DFT results

compound & symmetry & system & theory & remark & result \\
\hline
Sc$_{2}$MnAlO$_{6}$ & P4/mmm, No. 123 & - & LDA & - & spin polarisation in the vicinity of the Fermi level -73.52 % \\
PbSrRu$_{2}$O$_{6}$ & Fm$\bar{3}$m, No. 225 & at 6 GPa & SCAN & - & spin polarisation in the vicinity of the Fermi level -89.02 % \\
cubic spinel CoFe$_{2}$O$_{4}$ & - & - & r²SCAN & - & spin polarisation in the vicinity of the Fermi level 3.67 %; highest spin moment of any atom 4.025 Bohr magnetons \\
LaCoO2Te & Pmm2 & - & r²SCAN & - & spin polarisation in the vicinity of the Fermi level -50.26 %; highest spin moment of any atom 2.326 Bohr magnetons \\
Cs2NaCoF6 & Fm-3m & -1.5% uniaxial strain along [111] & r²SCAN & - & spin polarisation in the vicinity of the Fermi level -100 %; highest spin moment of any atom 3.122 Bohr magnetons \\
CaRuO$_{2}$Se & P4/mmm, No. 123 & - & PBEsol & doubtful & spin polarisation in the vicinity of the Fermi level 8.07 %; highest spin moment of any atom 0.178 Bohr magnetons \\
Ba$_{3}$RuTi$_{2}$O$_{9}$ & P4/mmm, No. 123 & - & LAK & - & spin polarisation in the vicinity of the Fermi level -75.75 % \\
anti-ThCr2Si2-type Er2BiO2 & I4/mmm & at 12 GPa & PBEsol & - & spin polarisation in the vicinity of the Fermi level -95.28 %; highest spin moment of any atom 2.717 Bohr magnetons \\
Sr$_{2}$ZrRuO$_{6}$ & P4/mmm, No. 123 & at 8 GPa & RPBE & - & spin polarisation in the vicinity of the Fermi level -7.06 % \\
MnFePd$_{6}$ & Fm$\bar{3}$m, No. 225 & +3% biaxial strain in the (001) plane & PBE & doubtful & spin polarisation in the vicinity of the Fermi level -27.60 % \\
CoTi & Pm$\bar{3}$m, No. 221 & on the lattice of CoFe & LAK & doubtful & spin polarisation in the vicinity of the Fermi level 68.66 % \\
LiMg$_{6}$MnO$_{8}$ & P4/mmm, No. 123 & +2% biaxial strain in the (100) plane, other dimensions held & PBEsol & doubtful: the average over energy may be far from the value at the Fermi level itself, and can even change the other way & spin polarisation in the vicinity of the Fermi level 62.83 % \\
TiReSe$_{4}$ & P$\bar{6}$m2, No. 187 & - & r²SCAN+rVV10 & - & spin polarisation in the vicinity of the Fermi level 66.44 %; highest spin moment of any atom 0.629 Bohr magnetons \\
Fe$_{3}$NiSb$_{3}$As$_{5}$ & Pm, No. 6 & - & r²SCAN & - & spin polarisation in the vicinity of the Fermi level -31.37 %; highest spin moment of any atom 1.396 Bohr magnetons \\
VSnSe4 & - & sheet & PBE & doubtful & spin polarisation in the vicinity of the Fermi level 49.59 % \\
Na$_{2}$ZnVO$_{4}$ & P$\bar{6}$m2, No. 187 & - & r²SCAN & doubtful & spin polarisation in the vicinity of the Fermi level -19.35 %; highest spin moment of any atom 0.225 Bohr magnetons \\
CoZnO2 & Cm & -3% biaxial strain in the (001) plane, other dimensions held & PBEsol & - & spin polarisation in the vicinity of the Fermi level -81.15 %; highest spin moment of any atom 2.491 Bohr magnetons; average in-plane stress (tensile positive) -7.635 GPa \\
Cu$_{2}$ZnSnO$_{4}$ & P$\bar{3}$m1, No. 164 & -0.8% biaxial strain in the (0001) plane & PBEsol & - & spin polarisation in the vicinity of the Fermi level -42.82 %; highest spin moment of any atom 0.172 Bohr magnetons; E$_{strain}$ 0.856 meV/atom; average in-plane stress (tensile positive) -1.117 GPa \\
CrMnTe$_{2}$ & R3m, No. 160 & - & PBE & doubtful: the average over energy may be far from the value at the Fermi level itself, and can even change the other way & spin polarisation in the vicinity of the Fermi level 83.76 % \\
IrRh$_{2}$Co$_{9}$ & P$\bar{6}$2m, No. 189 & +0.75% biaxial strain in the (0001) plane & LDA & - & spin polarisation in the vicinity of the Fermi level -19.17 %; highest spin moment of any atom 1.697 Bohr magnetons \\
cubic SrRuO$_{3}$ & Pm$\bar{3}$m, No. 221 & - & PBE & - & spin polarisation in the vicinity of the Fermi level 4.87 % \\
Cu$_{2}$CdSnO$_{4}$ & P$\bar{3}$m1, No. 164 & - & PBEsol & - & spin polarisation in the vicinity of the Fermi level -35.12 %; highest spin moment of any atom 0.176 Bohr magnetons \\
Sr$_{2}$ScReO$_{6}$ & Fm$\bar{3}$m, No. 225 & - & PBEsol & doubtful & spin polarisation in the vicinity of the Fermi level 20.57 %; highest spin moment of any atom 0.413 Bohr magnetons \\
MnFePtNi & Cmmm, No. 65 & - & LDA & - & spin polarisation in the vicinity of the Fermi level -4.49 %; highest spin moment of any atom 2.392 Bohr magnetons \\
WReS$_{2}$Se$_{2}$ & P$\bar{6}$m2, No. 187 & at 4 GPa & SCAN & - & spin polarisation in the vicinity of the Fermi level 41.26 %; highest spin moment of any atom 0.552 Bohr magnetons \\
Fe$_{3}$Pt$_{4}$Ni$_{5}$ & Amm2, No. 38 & +3% biaxial strain in the (010) plane & PBEsol & - & spin polarisation in the vicinity of the Fermi level -50.46 %; highest spin moment of any atom 3.044 Bohr magnetons; E$_{strain}$ 25.62 meV/atom; average in-plane stress (tensile positive) 11.01 GPa \\
Fe2Co2N & P4/mmm & at 10 GPa & PBE & doubtful & spin polarisation in the vicinity of the Fermi level -39.04 % \\
SbVSe4 & - & sheet, +0.8% uniaxial strain in its plane, at right angles to a shortest lattice vector & PBEsol & doubtful & spin polarisation in the vicinity of the Fermi level 37.88 % \\
Ba$_{2}$RuTaO$_{6}$ & Fm$\bar{3}$m, No. 225 & - & PBE & doubtful & spin polarisation in the vicinity of the Fermi level -79.99 %; highest spin moment of any atom 0.711 Bohr magnetons \\
NaLiFe$_{2}$Bi$_{2}$ & P4mm, No. 99 & - & WC & doubtful & spin polarisation in the vicinity of the Fermi level 29.76 % \\
MnFeNiO4 & Imma & at 5 GPa & PBEsol & doubtful: the average over energy may be far from the value at the Fermi level itself, and can even change the other way & spin polarisation in the vicinity of the Fermi level 62.52 % \\
MnFeCo$_{3}$Ni$_{3}$ & P$\bar{4}$m2, No. 115 & - & r²SCAN & doubtful: two programs disagree under PBEsol & spin polarisation in the vicinity of the Fermi level -47.96 % \\